Relaxed structures from a DFT study of interstitial H near the interface of pseudomorphic Al0.25Ga0.75As on GaAs(001)

They can include metastable forms and reference structures, such as a clean host or a free molecule. Learned potentials proposed many of the starting structures, and made any amorphous part.

A periodic cell (Al12As96Ga84H, charge +1), relaxed in r2SCAN:
193
Lattice="11.3359 0 0 0 11.3359 0 0 0 34.0223" pbc="T T T"
As 1.417 1.429 0.679
As 7.086 1.424 0.683
As 4.253 4.264 0.679
As 9.925 4.264 0.682
As 1.418 7.093 0.682
As 7.086 7.095 0.681
As 4.258 9.932 0.683
As 9.922 9.932 0.681
Ga 2.838 0.018 2.087
Ga 8.504 0.009 2.095
Ga 0.001 2.844 2.093
Ga 5.664 2.844 2.087
Ga 2.838 5.68 2.093
Ga 8.504 5.68 2.09
Ga 0.002 8.513 2.09
Ga 5.673 8.514 2.095
As 4.255 1.427 3.517
As 9.92 1.428 3.515
As 1.42 4.261 3.513
As 7.077 4.265 3.502
As 4.254 7.098 3.515
As 9.919 7.099 3.512
As 1.417 9.941 3.502
As 7.086 9.932 3.519
Ga -0.001 0.007 4.921
Ga 5.67 0.012 4.93
Ga 2.836 2.846 4.921
Ga 8.481 2.841 4.905
Ga 0.002 5.68 4.912
Ga 5.674 5.682 4.921
Ga 2.84 8.536 4.905
Ga 8.504 8.514 4.926
As 1.426 1.42 6.345
As 4.261 4.255 6.346
As 9.89 4.27 6.316
As 1.412 7.128 6.316
As 7.085 7.098 6.348
As 9.92 9.933 6.348
As 7.086 1.428 6.354
As 4.253 9.932 6.353
Ga 11.261 2.794 7.69
Ga 2.887 5.757 7.69
Ga 8.505 0.008 7.765
Ga 5.692 2.863 7.77
Ga 8.498 5.683 7.761
Ga 5.674 8.513 7.765
Ga 11.334 8.519 7.761
Ga 2.819 11.325 7.77
As 1.206 4.476 8.964
As 4.306 1.376 9.172
As 9.922 1.415 9.2
As 7.11 4.255 9.195
As 4.266 7.096 9.2
As 9.895 7.122 9.183
As 1.426 9.908 9.195
As 7.099 9.918 9.187
H 2.089 3.6 9.86
Ga 8.512 2.834 10.622
Ga 5.702 5.675 10.598
Ga 2.848 8.505 10.622
Ga 8.498 8.519 10.622
Ga 0.006 11.315 10.597
Ga 5.712 11.305 10.629
Ga 11.269 5.748 10.653
Ga 3.152 2.528 10.939
As 7.106 1.413 12.043
As 9.93 4.246 12.04
As 1.436 7.087 12.04
As 7.099 7.084 12.04
As 4.268 9.911 12.042
As 9.933 9.918 12.04
As 1.398 1.36 12.092
As 4.321 4.283 12.092
Ga 5.726 2.821 13.507
Ga 0.011 2.852 13.487
Ga 2.829 5.67 13.487
Ga 8.517 5.669 13.465
Ga 0.012 8.5 13.465
Ga 5.685 8.496 13.467
Ga 2.86 11.292 13.507
Ga 8.521 11.332 13.467
As 4.269 1.412 14.886
As 9.934 1.415 14.88
As 1.433 4.248 14.895
As 7.12 4.257 14.899
As 4.266 7.083 14.88
As 9.932 7.085 14.877
As 1.425 9.897 14.899
As 7.101 9.916 14.875
Ga 0.014 0 16.305
Ga 2.854 2.827 16.313
Ga 8.528 2.829 16.317
Ga 0.009 5.672 16.306
Ga 5.681 5.667 16.305
Ga 2.852 8.49 16.316
Ga 8.515 8.502 16.302
Ga 5.688 11.329 16.304
As 1.43 1.413 17.715
As 7.099 1.413 17.714
As 4.268 4.251 17.715
As 9.939 4.253 17.719
As 1.428 7.078 17.719
As 7.098 7.084 17.712
As 4.269 9.918 17.713
As 9.933 9.919 17.711
Ga 0.017 2.833 19.137
Ga 5.684 2.832 19.134
Ga 2.848 5.664 19.137
Ga 8.514 5.669 19.134
Ga 0.013 8.503 19.134
Ga 5.683 8.501 19.135
Ga 2.849 11.333 19.134
Ga 8.516 11.334 19.135
As 4.262 1.419 20.545
As 9.93 1.42 20.545
As 1.434 4.248 20.55
As 7.1 4.249 20.545
As 4.261 7.088 20.545
As 9.928 7.089 20.546
As 1.432 9.917 20.545
As 7.1 9.917 20.547
Al 0.013 0.001 21.957
Al 5.68 0.001 21.957
Ga 2.848 2.834 21.974
Ga 8.515 2.835 21.972
Al 0.012 5.67 21.957
Al 5.68 5.669 21.957
Ga 2.846 8.503 21.972
Ga 8.514 8.503 21.973
As 1.423 1.415 23.376
As 7.091 1.415 23.375
As 4.267 4.258 23.376
As 9.934 4.258 23.375
As 1.423 7.083 23.376
As 7.091 7.083 23.376
As 4.266 9.926 23.375
As 9.934 9.926 23.376
Ga 2.844 0.003 24.795
Ga 8.512 0.003 24.795
Ga 0.01 2.837 24.795
Ga 5.679 2.837 24.795
Ga 2.844 5.671 24.795
Ga 8.512 5.671 24.795
Ga 0.01 8.505 24.795
Ga 5.678 8.505 24.795
As 4.258 1.423 26.21
As 9.926 1.423 26.21
As 1.427 4.254 26.21
As 7.095 4.254 26.21
As 4.258 7.091 26.21
As 9.926 7.091 26.21
As 1.427 9.922 26.21
As 7.095 9.922 26.21
Al 0.008 0.005 27.619
Al 5.676 0.005 27.619
Ga 2.842 2.839 27.63
Ga 8.51 2.839 27.63
Al 0.008 5.673 27.619
Al 5.676 5.673 27.619
Ga 2.842 8.507 27.63
Ga 8.51 8.507 27.63
As 1.42 1.42 29.04
As 7.088 1.42 29.039
As 4.262 4.262 29.04
As 9.929 4.262 29.039
As 1.42 7.088 29.039
As 7.088 7.088 29.04
As 4.261 9.93 29.039
As 9.93 9.93 29.04
Ga 2.84 0.007 30.455
Ga 8.508 0.007 30.454
Ga 0.005 2.841 30.453
Ga 5.674 2.841 30.455
Ga 2.84 5.676 30.453
Ga 8.508 5.675 30.455
Ga 0.007 8.509 30.455
Ga 5.674 8.509 30.454
As 4.255 1.427 31.874
As 9.923 1.427 31.874
As 1.421 4.261 31.871
As 7.091 4.259 31.875
As 4.255 7.095 31.874
As 9.923 7.094 31.874
As 1.423 9.927 31.875
As 7.09 9.927 31.873
Al 0.004 0.009 33.282
Al 5.673 0.009 33.281
Ga 2.836 2.846 33.283
Ga 8.506 2.842 33.288
Al 0.005 5.677 33.281
Al 5.672 5.678 33.282
Ga 2.839 8.511 33.288
Ga 8.506 8.512 33.286

A periodic cell (Al12As96Ga84H, net moment 1 μB), relaxed in r2SCAN:
193
Lattice="11.3359 0 0 0 11.3359 0 0 0 34.0223" pbc="T T T"
As 1.399 1.403 0.686
As 7.065 1.402 0.681
As 4.227 4.245 0.674
As 9.906 4.242 0.686
As 1.403 7.059 0.674
As 7.067 7.074 0.686
As 4.242 9.91 0.687
As 9.905 9.907 0.681
Ga 5.633 2.821 2.083
Ga 11.316 2.818 2.104
Ga 2.819 5.656 2.106
Ga 8.484 5.656 2.103
Ga 5.653 8.491 2.109
Ga 11.319 8.471 2.082
Ga 2.818 11.322 2.103
Ga 8.482 11.32 2.098
As 4.233 1.407 3.518
As 9.896 1.397 3.514
As 1.399 4.238 3.519
As 7.036 4.243 3.492
As 4.236 7.072 3.527
As 9.907 7.07 3.518
As 1.404 9.875 3.492
As 7.069 9.908 3.526
Ga 2.81 2.82 4.935
Ga 8.439 2.817 4.891
Ga 11.319 5.648 4.936
Ga 5.649 5.654 4.943
Ga 2.816 8.487 4.942
Ga 8.49 8.485 4.936
Ga 5.647 11.328 4.937
Ga 11.315 11.277 4.892
As 1.401 1.338 6.292
As 9.835 4.238 6.292
As 7.064 1.407 6.355
As 4.231 4.238 6.364
As 1.4 7.069 6.364
As 7.075 7.076 6.359
As 4.238 9.913 6.359
As 9.905 9.902 6.355
Ga 11.161 2.663 7.573
Ga 5.658 2.829 7.78
Ga 8.486 5.653 7.778
Ga 2.914 5.752 7.775
Ga 5.695 8.533 7.774
Ga 11.327 8.495 7.781
Ga 2.815 11.323 7.778
Ga 8.481 11.319 7.772
H 0.802 3.641 8.482
As 4.238 1.414 9.197
As 9.882 1.384 9.197
As 7.072 4.249 9.202
As 4.307 7.145 9.208
As 9.912 7.076 9.197
As 1.411 9.911 9.202
As 7.09 9.928 9.212
As 1.76 4.598 9.567
Ga 0.004 0.004 10.612
Ga 5.671 0.012 10.623
Ga 8.502 2.842 10.612
Ga 5.68 5.683 10.63
Ga 2.845 8.518 10.63
Ga 8.51 8.509 10.623
Ga 2.923 2.82 10.717
Ga 11.318 5.761 10.716
As 1.417 1.422 12.045
As 7.094 1.431 12.044
As 9.92 4.256 12.045
As 7.099 7.096 12.049
As 4.258 9.937 12.049
As 9.929 9.932 12.044
As 4.314 4.267 12.101
As 1.429 7.152 12.101
Ga 2.843 0.017 13.472
Ga 8.509 0.012 13.456
Ga 0.008 2.846 13.465
Ga 5.722 2.852 13.502
Ga 2.846 5.685 13.471
Ga 8.515 5.681 13.471
Ga 5.677 8.515 13.463
Ga 0.014 8.56 13.502
As 4.267 1.435 14.883
As 9.925 1.429 14.88
As 1.426 4.263 14.879
As 7.121 4.271 14.913
As 4.263 7.102 14.886
As 9.931 7.106 14.883
As 7.095 9.932 14.878
As 1.434 9.958 14.913
Ga 0.006 0.029 16.312
Ga 5.676 0.011 16.296
Ga 2.844 2.847 16.299
Ga 8.527 2.845 16.316
Ga 0.009 5.683 16.295
Ga 5.678 5.684 16.304
Ga 2.846 8.516 16.308
Ga 8.508 8.514 16.3
As 1.425 1.438 17.723
As 7.092 1.425 17.714
As 4.26 4.265 17.714
As 9.939 4.267 17.723
As 1.424 7.095 17.714
As 7.092 7.099 17.718
As 4.264 9.933 17.718
As 9.926 9.934 17.714
Ga 2.84 0.011 19.13
Ga 8.507 0.009 19.131
Ga 5.674 2.843 19.128
Ga 0.012 2.851 19.141
Ga 2.84 5.678 19.131
Ga 8.509 5.678 19.13
Ga 0.005 8.512 19.128
Ga 5.675 8.513 19.134
As 4.255 1.429 20.548
As 9.922 1.429 20.547
As 7.092 4.257 20.546
As 4.254 7.096 20.548
As 9.922 7.097 20.548
As 1.423 9.926 20.546
As 1.428 4.262 20.556
As 7.093 9.927 20.551
Al 0.002 0.006 21.956
Al 5.669 0.007 21.958
Ga 2.838 2.84 21.972
Ga 8.504 2.84 21.969
Al 0.002 5.676 21.959
Al 5.67 5.673 21.956
Ga 2.835 8.508 21.969
Ga 8.504 8.508 21.971
As 1.414 1.417 23.377
As 7.082 1.418 23.378
As 4.258 4.261 23.379
As 9.924 4.26 23.378
As 1.414 7.087 23.379
As 7.082 7.085 23.378
As 4.256 9.928 23.378
As 9.925 9.928 23.378
Ga 2.831 0.002 24.795
Ga 8.5 0.002 24.795
Ga 5.666 2.836 24.796
Ga 11.333 2.836 24.795
Ga 2.832 5.67 24.795
Ga 8.499 5.67 24.795
Ga 5.666 8.504 24.795
Ga 11.334 8.504 24.796
As 4.246 1.419 26.212
As 9.914 1.419 26.212
As 1.415 4.25 26.212
As 7.083 4.25 26.212
As 4.246 7.087 26.212
As 9.914 7.087 26.212
As 1.415 9.918 26.212
As 7.083 9.918 26.212
Ga 2.828 2.831 27.633
Ga 8.494 2.831 27.631
Al 5.661 5.665 27.621
Al 11.329 5.665 27.621
Ga 2.827 8.499 27.632
Ga 8.496 8.499 27.633
Al 5.661 11.334 27.621
Al 11.329 11.332 27.62
As 1.405 1.407 29.04
As 7.073 1.41 29.042
As 4.248 4.251 29.042
As 9.914 4.251 29.04
As 1.405 7.078 29.041
As 7.074 7.077 29.041
As 4.247 9.92 29.041
As 9.916 9.919 29.042
Ga 5.657 2.827 30.46
Ga 11.322 2.824 30.453
Ga 2.823 5.661 30.458
Ga 8.491 5.661 30.459
Ga 5.657 8.495 30.456
Ga 11.326 8.495 30.46
Ga 2.823 11.329 30.459
Ga 8.491 11.329 30.459
As 4.237 1.41 31.877
As 9.907 1.41 31.876
As 1.402 4.239 31.868
As 7.074 4.243 31.878
As 4.24 7.079 31.875
As 9.906 7.077 31.877
As 1.407 9.91 31.878
As 7.073 9.91 31.873
Ga 2.812 2.823 33.289
Ga 8.488 2.823 33.296
Al 5.654 5.66 33.288
Al 11.32 5.65 33.282
Ga 2.822 8.491 33.296
Ga 8.485 8.492 33.292
Al 5.653 11.324 33.285
Al 11.321 11.325 33.288

A periodic cell (Al12As96Ga84H, net moment 1 μB), relaxed in r2SCAN:
193
Lattice="11.3359 0 0 0 11.3359 0 0 0 34.0223" pbc="T T T"
As 1.41 1.415 0.689
As 7.079 1.411 0.688
As 4.25 4.255 0.693
As 9.912 4.253 0.686
As 1.406 7.084 0.688
As 7.076 7.081 0.698
As 4.248 9.917 0.686
As 9.916 9.921 0.695
Ga 5.672 2.835 2.105
Ga 11.324 2.832 2.101
Ga 2.83 5.676 2.105
Ga 8.496 5.664 2.115
Ga 5.66 8.501 2.116
Ga 11.329 8.498 2.113
Ga 2.827 11.329 2.101
Ga 8.494 11.334 2.114
As 4.257 1.404 3.508
As 9.916 1.413 3.525
As 7.079 4.245 3.535
As 1.399 4.262 3.508
As 4.24 7.084 3.536
As 9.911 7.082 3.534
As 1.408 9.921 3.525
As 7.077 9.916 3.534
Ga 2.785 2.79 4.878
Ga 8.513 2.838 4.941
Ga 2.833 8.518 4.941
Ga 11.314 11.319 4.948
Ga 5.666 0.002 4.952
Ga 5.645 5.649 4.961
Ga 11.333 5.671 4.952
Ga 8.487 8.492 4.953
As 1.393 1.397 6.349
As 7.111 1.408 6.358
As 9.919 4.255 6.369
As 1.403 7.116 6.357
As 7.071 7.076 6.377
As 4.251 9.924 6.369
As 9.904 9.909 6.371
As 4.085 4.09 6.532
H 3.169 3.173 7.504
Ga 2.837 0.013 7.783
Ga 8.513 -0.001 7.793
Ga 0.008 2.841 7.783
Ga 5.748 2.793 7.833
Ga 8.511 5.681 7.789
Ga 2.789 5.753 7.833
Ga 5.676 8.516 7.789
Ga 11.331 8.518 7.793
As 4.268 1.403 9.222
As 9.926 1.425 9.206
As 1.399 4.273 9.222
As 7.111 4.266 9.224
As 4.262 7.116 9.224
As 9.922 7.093 9.212
As 1.421 9.93 9.206
As 7.089 9.926 9.212
Ga 0.003 0.007 10.626
Ga 2.84 2.844 10.614
Ga 8.515 2.835 10.639
Ga 5.668 5.672 10.63
Ga 11.32 5.671 10.642
Ga 2.831 8.519 10.639
Ga 8.503 8.508 10.626
Ga 5.667 11.325 10.642
As 1.422 1.426 12.039
As 7.087 1.418 12.046
As 4.252 4.255 12.042
As 1.414 7.091 12.046
As 7.086 7.09 12.045
As 9.921 9.925 12.042
As 9.915 4.255 12.062
As 4.252 9.919 12.062
Ga 2.833 0.01 13.464
Ga 8.505 0.004 13.462
Ga 0.006 2.837 13.464
Ga 5.67 2.838 13.459
Ga 2.834 5.674 13.459
Ga 8.496 5.673 13.469
Ga 0 8.509 13.462
Ga 5.67 8.5 13.469
As 4.252 1.425 14.878
As 9.921 1.421 14.878
As 1.421 4.255 14.878
As 7.082 4.254 14.881
As 4.25 7.086 14.881
As 9.918 7.092 14.878
As 1.417 9.925 14.878
As 7.088 9.922 14.878
Ga 0 0.004 16.294
Ga 5.669 0.004 16.291
Ga 2.836 2.839 16.297
Ga 8.503 2.837 16.295
Ga 0 5.672 16.291
Ga 5.666 5.669 16.296
Ga 2.833 8.507 16.295
Ga 8.503 8.506 16.297
As 1.416 1.42 17.709
As 7.083 1.419 17.708
As 4.252 4.256 17.713
As 9.921 4.257 17.708
As 1.415 7.087 17.708
As 7.083 7.087 17.709
As 4.253 9.925 17.708
As 9.921 9.925 17.71
Ga 2.833 0.003 19.124
Ga 8.501 0.003 19.125
Ga -0.001 2.838 19.124
Ga 5.668 2.836 19.126
Ga 2.832 5.672 19.126
Ga 8.501 5.671 19.124
Ga -0.001 8.505 19.125
Ga 5.667 8.505 19.124
As 4.248 1.421 20.544
As 9.916 1.422 20.543
As 1.417 4.252 20.544
As 7.086 4.252 20.544
As 4.248 7.091 20.544
As 9.916 7.09 20.543
As 1.418 9.92 20.543
As 7.086 9.92 20.543
Al 5.666 0.002 21.953
Al 11.334 0.003 21.953
Ga 2.832 2.836 21.966
Ga 8.501 2.836 21.966
Al 5.666 5.67 21.953
Al 11.334 5.67 21.953
Ga 2.832 8.505 21.966
Ga 8.5 8.504 21.966
As 1.411 1.415 23.375
As 7.079 1.415 23.375
As 4.253 4.258 23.375
As 9.921 4.258 23.376
As 1.411 7.083 23.375
As 7.079 7.083 23.375
As 4.253 9.925 23.376
As 9.921 9.926 23.375
Ga 2.831 0.002 24.794
Ga 8.499 0.002 24.794
Ga 5.666 2.836 24.794
Ga 11.333 2.836 24.794
Ga 2.831 5.67 24.794
Ga 8.499 5.67 24.794
Ga 5.665 8.504 24.794
Ga 11.333 8.504 24.794
As 4.247 1.42 26.212
As 9.915 1.42 26.212
As 1.415 4.251 26.212
As 7.084 4.251 26.212
As 4.246 7.088 26.212
As 9.915 7.088 26.212
As 1.415 9.919 26.212
As 7.083 9.919 26.212
Al 5.664 0.001 27.623
Al 11.332 0.001 27.622
Ga 2.83 2.835 27.633
Ga 8.499 2.835 27.634
Al 5.665 5.669 27.622
Al 11.332 5.669 27.623
Ga 2.83 8.503 27.634
Ga 8.498 8.503 27.634
As 1.409 1.414 29.043
As 7.077 1.414 29.045
As 4.251 4.256 29.042
As 9.919 4.256 29.045
As 1.409 7.082 29.045
As 7.077 7.082 29.044
As 4.251 9.924 29.045
As 9.919 9.924 29.043
Ga 2.829 0.001 30.463
Ga 8.497 -0.001 30.463
Ga 5.663 2.835 30.461
Ga 11.332 2.834 30.463
Ga 2.83 5.668 30.461
Ga 8.497 5.669 30.463
Ga 5.664 8.502 30.463
Ga 11.33 8.502 30.463
As 4.246 1.419 31.881
As 9.914 1.417 31.88
As 1.414 4.251 31.881
As 7.08 4.251 31.881
As 4.245 7.085 31.88
As 9.912 7.087 31.882
As 1.412 9.919 31.88
As 7.081 9.917 31.882
Al 5.662 -0.001 33.292
Al 11.33 -0.001 33.294
Ga 2.831 2.836 33.301
Ga 8.496 2.832 33.297
Al 5.664 5.669 33.294
Al 11.33 5.667 33.291
Ga 2.827 8.501 33.297
Ga 8.496 8.501 33.305

A periodic cell (Al12As96Ga84H, charge -1), relaxed in r2SCAN:
193
Lattice="11.3359 0 0 0 11.3359 0 0 0 34.0223" pbc="T T T"
As 1.415 1.412 0.692
As 7.077 1.414 0.686
As 4.253 4.254 0.698
As 9.921 4.255 0.693
As 1.414 7.085 0.686
As 7.082 7.081 0.694
As 4.255 9.921 0.7
As 9.921 9.923 0.698
Ga 2.831 0.002 2.127
Ga 0.001 2.832 2.116
Ga 5.666 2.826 2.122
Ga 2.836 5.683 2.118
Ga 8.501 5.668 2.123
Ga 0.007 8.503 2.121
Ga 5.671 8.498 2.128
Ga 8.486 11.333 2.118
As 4.269 1.399 3.534
As 9.908 1.416 3.516
As 7.082 4.248 3.529
As 1.416 4.262 3.516
As 4.248 7.091 3.539
As 9.922 7.086 3.529
As 1.433 9.901 3.534
As 7.076 9.922 3.539
Ga 2.849 2.844 4.915
Ga 8.499 8.502 4.949
Ga 11.325 11.32 4.915
Ga 8.503 2.835 4.952
Ga 5.667 5.67 4.95
Ga 11.334 5.667 4.953
Ga 2.905 8.557 5.004
Ga 5.612 11.264 5.005
As 7.081 1.401 6.339
As 1.369 1.464 6.263
As 1.432 7.088 6.339
As 4.249 4.25 6.364
As 9.899 4.27 6.369
As 7.067 7.102 6.364
As 9.919 9.92 6.364
As 4.124 10.044 6.493
Ga 5.611 8.559 7.715
Ga 8.491 0.005 7.784
Ga 0.003 2.83 7.77
Ga 5.699 2.837 7.763
Ga 2.828 5.678 7.784
Ga 8.484 5.686 7.775
Ga 11.332 8.47 7.762
Ga 2.413 0.421 8.196
H 1.457 1.378 9.145
As 4.352 1.449 9.239
As 9.912 1.413 9.193
As 1.42 4.257 9.193
As 7.091 4.257 9.199
As 4.275 7.083 9.184
As 9.912 7.078 9.199
As 1.384 9.818 9.238
As 7.086 9.894 9.184
Ga 2.843 2.818 10.598
Ga 8.502 2.826 10.606
Ga 0.008 5.667 10.606
Ga 5.665 5.663 10.614
Ga 2.853 8.459 10.62
Ga 8.507 8.504 10.614
Ga 0.015 11.326 10.598
Ga 5.711 11.316 10.62
As 1.422 1.411 12.042
As 7.095 1.416 12.05
As 9.925 4.245 12.029
As 4.242 4.261 12.044
As 1.417 7.074 12.05
As 7.087 7.082 12.03
As 4.253 9.917 12.028
As 9.909 9.927 12.044
Ga 2.834 -0.001 13.45
Ga 0.007 2.826 13.448
Ga 5.664 2.842 13.443
Ga 8.506 5.663 13.441
Ga 5.668 8.501 13.442
Ga 11.328 8.506 13.443
Ga 2.838 5.667 13.462
Ga 8.502 11.331 13.463
As 4.255 1.416 14.869
As 9.922 1.417 14.876
As 1.418 4.247 14.876
As 7.089 4.248 14.868
As 4.253 7.091 14.876
As 9.92 7.081 14.868
As 1.419 9.913 14.87
As 7.08 9.915 14.876
Ga 5.667 -0.001 16.284
Ga 2.836 2.829 16.284
Ga 8.503 2.833 16.285
Ga 0.001 5.666 16.281
Ga 5.672 5.667 16.278
Ga 2.834 8.503 16.288
Ga 8.502 8.498 16.282
Ga 0.005 11.334 16.28
As 1.418 1.412 17.706
As 7.085 1.414 17.705
As 4.255 4.251 17.701
As 9.921 4.252 17.705
As 1.416 7.081 17.705
As 7.085 7.081 17.705
As 4.251 9.921 17.707
As 9.922 9.918 17.701
Ga 2.834 -0.001 19.121
Ga 0.001 2.832 19.116
Ga 5.669 2.833 19.116
Ga 2.836 5.665 19.115
Ga 8.503 5.667 19.118
Ga 0.001 8.5 19.116
Ga 5.669 8.501 19.116
Ga 8.504 11.334 19.116
As 4.251 1.419 20.542
As 9.918 1.417 20.54
As 1.42 4.248 20.54
As 7.087 4.248 20.541
As 4.25 7.085 20.54
As 9.918 7.085 20.541
As 1.418 9.915 20.542
As 7.088 9.916 20.54
Al 0.002 5.666 21.949
Al 5.669 5.667 21.949
Al 5.67 11.335 21.949
Ga 2.835 2.833 21.962
Ga 8.503 2.832 21.96
Ga 2.835 8.5 21.961
Ga 8.503 8.501 21.961
Al 0 11.335 21.95
As 1.413 1.411 23.374
As 7.082 1.411 23.373
As 4.256 4.254 23.374
As 9.924 4.254 23.373
As 1.414 7.079 23.373
As 7.082 7.08 23.374
As 4.256 9.922 23.373
As 9.924 9.922 23.374
Ga 0.001 2.833 24.793
Ga 5.669 2.833 24.793
Ga 2.835 5.667 24.793
Ga 8.503 5.667 24.793
Ga 0.001 8.501 24.793
Ga 5.669 8.501 24.793
Ga 2.835 11.334 24.793
Ga 8.502 11.335 24.793
As 4.25 1.417 26.212
As 9.918 1.417 26.212
As 1.419 4.249 26.212
As 7.087 4.248 26.212
As 4.25 7.085 26.212
As 9.918 7.085 26.212
As 1.419 9.916 26.212
As 7.087 9.916 26.212
Ga 2.835 2.833 27.636
Ga 8.502 2.833 27.637
Al 0.001 5.667 27.624
Al 5.669 5.667 27.624
Ga 2.835 8.501 27.637
Ga 8.503 8.501 27.636
Al 0 11.335 27.623
Al 5.668 11.335 27.625
As 1.413 1.412 29.043
As 7.081 1.411 29.045
As 4.256 4.254 29.044
As 9.923 4.255 29.044
As 1.413 7.08 29.045
As 7.081 7.08 29.044
As 4.256 9.922 29.045
As 9.924 9.922 29.044
Ga 2.833 0 30.467
Ga 0.001 2.833 30.467
Ga 5.668 2.833 30.468
Ga 2.835 5.668 30.469
Ga 8.502 5.668 30.468
Ga 0.001 8.501 30.468
Ga 5.669 8.5 30.469
Ga 8.502 11.335 30.469
As 4.248 1.417 31.882
As 9.918 1.417 31.882
As 1.418 4.249 31.882
As 7.086 4.249 31.882
As 4.251 7.085 31.884
As 9.918 7.086 31.882
As 1.418 9.919 31.882
As 7.087 9.916 31.884
Ga 2.835 2.835 33.312
Ga 8.502 2.833 33.309
Al 0 5.667 33.298
Al 5.668 5.666 33.302
Ga 2.837 8.506 33.31
Ga 8.504 8.501 33.313
Al 5.664 11.332 33.299
Al 11.335 11.335 33.301
